Computed values

PPd₃Pt₅ [Cmcm, No. 63] was studied in DFT-r2SCAN, where its average volume per atom equals 15.0 Å³ per atom.